Computed values

Te diffusion in the fcc Ag matrix, away from grain boundaries / PBEsol (remark: the same calculation in r2SCAN missed its lab check) / activation energy including any defect formation 1.45 eV
Cd diffusion within the Σ5 symmetric tilt grain boundary with (210) boundary plane and [001] tilt axis in fcc Cu / PBEsol (remark: the same calculation in r2SCAN missed its lab check) / activation energy including any defect formation (along [001]) 1.38 eV / activation energy including any defect formation (along [1-20]) 1.38 eV